At the DFT-LDA level, a (101) slab of Ag1 Ni2 Zr2 (P4/mbm) (8.9 Å film) shows a calculated bandgap energy of 0.00 eV.
At the HISS level, a neutral Y vacancy (V_Y) in Ni3 Pt1 Si4 Y2 (P-4m2) (30-atom cell) shows a density of states N(E) averaged over approximately E_F ± 0.4 eV of 0.357 states/eV per atom.
According to PET-OMat-S+D3(BJ) (machine-learned potential), substitutional In on the Sc site (In_Sc) (site 2 of 2) in Sc2S3 (scandium(III) sulfide) (Fddd) (1 in 16) has an energy of substitution of 3.97 eV.
According to HSE06 hybrid DFT, a (100) slab of Ag1 Pd2 Sc2 (P4/mbm) (14.7 Å film) (remark: doubtful: it includes the strain energy of another functional's geometry) has a surface energy of 1.40 J/m2.